Calculated properties

[r²SCAN] rhombohedral Sc3IrO6 in R-3, 600 K: κ_L = 5.6 W m-1 K-1, lattice contribution to thermal conductivity in the isotopically pure limit = 5.6 W m-1 K-1, lattice thermal conductivity κ_L for 100 nm grains = 4.2 W m-1 K-1, lattice thermal diffusivity = 1.7 mm²/s, C_V/V = 3.27 MJ/(m³ K), heat-capacity-weighted anharmonic linewidth (% of frequency) = 2.7
[r2SCAN with spin–orbit coupling] DyCuW2O8 in P-1, electrons (remark: The undoped crystal's own electrons and holes change the coefficient by 10 μV/K or more up to 10¹⁸ per cm³ at 900 K, and the second set's often at heavier doping and lower temperature too. Those values hang on the gap, and on giving electrons and holes the same relaxation time. r2SCAN usually makes a gap too narrow. In the DFT code and without spin-orbit coupling, HSE06 gives these bands a gap of 2.37 eV): largest ratio of power factor to scattering time at 300 K = 9.7 ×10¹⁰ W/(m K² s), largest ratio of power factor to scattering time at 600 K = 20 ×10¹⁰ W/(m K² s), largest ratio of power factor to scattering time at 900 K = 23 ×10¹⁰ W/(m K² s)
[r2SCAN+rVV10] rhombohedral Sr4TeS3 in R-3m, 300 K: median mean free path Λ of thermal energy carriers = 26 nm, median v_g (heat carriers) = 2.2 km s⁻¹, median τ_ph (heat carriers) = 12 ps
[r2SCAN with spin–orbit coupling] orthorhombic BaSiN2 in Cmce, p-type conduction: largest ratio of power factor to scattering time at 300 K = 13 ×10¹⁰ W/(m K² s), largest ratio of power factor to scattering time at 600 K = 29 ×10¹⁰ W/(m K² s), largest ratio of power factor to scattering time at 900 K = 43 ×10¹⁰ W/(m K² s)